First-principles data

r2SCAN gives CaCu₄Al₆ (space group P-6m2) a Fermi velocity (RMS average) of 7.07 10⁵ m/s, an a-axis plasma energy ħω_p of 4.06 eV, a plasma frequency along the b axis of 4.06 eV and a plasma frequency ωp along c of 5.81 eV.

r²SCAN+rVV10 predicts that Mg₂ZnO₃ (space group Cmc2₁) has a density of 3.82 g/cm3, a formation energy ΔEcp relative to the most competing phases of 86 meV atom⁻¹ and an energy of cohesion of 4.80 eV per atom.

r²SCAN+rVV10 predicts that Ba₃Bi₄O₁₂ (space group Im-3m) has a magnetic moment per atom of 0.00 μ_B/atom.

r²SCAN+rVV10 gives Heusler Ni2ZrIn (space group Fm-3m) a density of 8.82 g/cm3, a formation energy ΔEcp relative to the most competing phases of 0 meV atom⁻¹, an energy of cohesion of 5.06 eV per atom and a DOS at EF of 0.79 per eV per atom.

band alignment in G0W0 (on r²SCAN's bands) gives the (001) surface of KLaZrO4 (space group P4/nmm) an E_vac − E_VBM (G0W0, lowest-energy surface) of 5.39 eV and a G0W0 electron affinity of -0.71 eV.

PBEsol predicts that θ-TaN (space group P-6m2) has a ΔEf of -1.34 eV per atom. Experiment gives TaN (B35 type, P6/mmm) a formation enthalpy of -59 kcal/mol, or -1.28 eV/atom (298 K).

r²SCAN+rVV10 predicts that the (123) surface plane of AgSn₂Se₃ (space group Immm) has a surface formation energy of 0.45 J m-2.

r2SCAN gives CrMn₄Co₁₀Si₅ (space group R-3m) a compression modulus of 238 GPa.

r2SCAN predicts that Mn₁₂Ge₅ (space group I4/m) has a ΔEf of -0.10 eV per atom.

r2SCAN gives orthorhombic PtSi (space group Pnma) a density of 12.29 g/cm3, a formation energy ΔEcp relative to the most competing phases of -33 meV atom⁻¹, an energy of cohesion of 5.85 eV per atom and a DOS at EF of 0.22 per eV per atom. In experiments on it, the density is 12.394 g/cm³ (MnP type, X-ray density).

PBEsol predicts that the (10-11) surface of Hf3ZrN4 (space group P63/mmc) has a surface formation energy of 2.31 J m-2.

r²SCAN+U predicts that the (001) surface plane of NaNdFeWO₆ (space group P2₁) has an E_ads(H) on an anion of 0.10 eV.